Formula & Space group & System & Functional & Electronic density of states near the Fermi level (within about 0.4 eV) [states/eV per atom] \\
\hline
W$_{4}$BC & P2/c & superlattice with 1/1 periodicity & MS2 & 0.436 \\
Zr$_{8}$MnNi & C2/m & superlattice with 1/1 periodicity & r2SCAN meta-GGA & 1.108 \\